First-principles data

Task: estimate the r²SCAN+rVV10 result for a Ru atom (in C8H8O2Ru; bonded to 6 C, and to 3 Cu of the surface) of reacted tricarbonyl(1,3-cyclohexadiene)ruthenium (split into C8H8O2Ru (on Cu) and CO (on Cu)) on clean Cu(111) (1.14 nm⁻² coverage) (remark: other products may be lower).
Answer: shortest Ru-C bond distance 1.90 Å, largest bonded Ru–C distance 2.31 Å, shortest adsorbate–surface Ru–Cu distance 2.59 Å, max. Ru-Cu bond length (adsorbate-substrate) 2.66 Å and vertical position with respect to the top non-H surface atom prior to adsorption 2.2 Å

Q: What does HSE06 ΔSCF give for a Si atom (bonded to 3 N at 1.76 to 1.82 Å; 1.6 Å from the defect's centre; 3.8 Å into the amorphous Si3N4 from the interface at the metal face (0001) of Al0.25Ga0.75N) at an N vacancy (charge -1; 3.4 Å into the amorphous Si3N4 from the interface at the metal face (0001) of Al0.25Ga0.75N) in a stack of slab of Al₀.₂₅Ga₀.₇₅N with Si₃N₄-covered polar faces (remark: atoms' shifts narrowly missed their lab check; one small model of the interface; the frozen core made Si's shifts 12% too large in test molecules)?
A: The Si 2p core-level shift with respect to the mean binding energy in the interior of a-Si₃N₄ without the defect is -2.23 eV.

Q: What does DFT-PBEsol give for an adsorbed nickel cluster of 3 atoms on single-layer MoSe₂ (before reaction with the surface) (remark: the same calculation in r2SCAN+rVV10 missed its lab check; rests on an intact structure that is metastable against reacting with the surface)?
A: The energy of the heaped or upright form less the flat-lying form is 0.89 eV.

Q: What does r²SCAN+rVV10 give for the band of the Mo-O stretch of O bonded to Al and Mo (one mode per cell) at the reacting site after the step O-H* + MoF6 → O-MoF5* + HF on hydroxylated α-Al₂O₃(0001) surface with 15.3 bridging OH groups per nm² (simulation cell of 1.4 nm²) (remark: such values missed their lab check in r2SCAN+rVV10; the product may have lower forms)?
A: The ν̃_harm is 873 cm⁻¹ and the harmonic wavenumber ν̃ of the deuterated analogue (D instead of H) is 874 cm⁻¹.

Q: What does DFT-HSE06 give for interstitial O near the interface of amorphous HfO2 on amorphous InGaZnO4 (1.8 Å into the amorphous HfO2 from interface 1, bonded to 3 Hf at charge +2, bonded to 1 Ga + 2 Hf + 1 In at charge -2) (remark: one site in one model; a metastable level; the defect moves or rebonds away from this site; not converged with the cell's size; this method missed its lab check; includes rebonding)?
A: The mass-weighted distortion ΔQ (+2/+1) is 16.4 amu^½ Å.

Q: What does rev-vdW-DF2 give for a 5-layer stack of WS2 in AbA CaC AcA CaC AcA stacking (site order: bottom to top, uppercase = anion) (remark: not checked against measurements)?
A: The perpendicular separation of neighbouring atomic planes across the gap between layers 1 and 2 from the bottom is 3.051 Å, the perpendicular separation of neighbouring atomic planes across the gap between layers 2 and 3 from the bottom is 3.055 Å, the perpendicular separation of neighbouring atomic planes across the gap between layers 3 and 4 from the bottom is 3.055 Å and the perpendicular separation of neighbouring atomic planes across the gap between layers 4 and 5 from the bottom is 3.056 Å.

Task: estimate the r²SCAN+rVV10 result for W_4 on NH-terminated TiN(111), NH filling every site of the next N layer (lowest-energy structure found, unreacted with the surface) (remark: this method missed its lab check; a larger cell may hold a lower, longer shape; rests on an intact structure that is metastable against reacting with the surface; an idealized termination).
Answer: energy gain per atom on clustering of isolated adatoms (positive if clustering is favourable) 1.17 eV, energy cost of splitting off one atom as an isolated adatom 2.54 eV, formation energy per atom with respect to bulk metal 3.07 eV, cluster binding energy per atom with respect to atoms in vacuum (> 0 if bound) 5.28 eV and energy to split into supported clusters of 2 and 2 atoms 3.02 eV

Task: estimate the r²SCAN with half a core hole result for an O atom (of a hydroxyl; neighbours In at 2.16 Å (which has 6 O), In at 2.31 Å (6 O); H at 0.969 Å; 0.97 Å from the defect) at interstitial H (charge +1; as a hydroxyl; nearest metals In at 2.6 Å, In at 2.7 Å, Zn at 2.7 Å, Zn at 2.8 Å and Zn at 3.0 Å) in amorphous InGaZnO_x (In/Ga/Zn molar ratio 2/1/2) (convolved with a 1 eV broadening function, energies calibrated on the observed peak of ZnO) (remark: not checked against measurements; a learned potential made the glass).
Answer: O K-edge absorption cross section at the 1st of 3 peaks 1.19 Mb, O K-edge XAS peak cross-section (peak 2 of 3) 1.00 Mb and O K-edge XAS peak height (absolute cross section, 3rd of 3 peaks) 0.80 Mb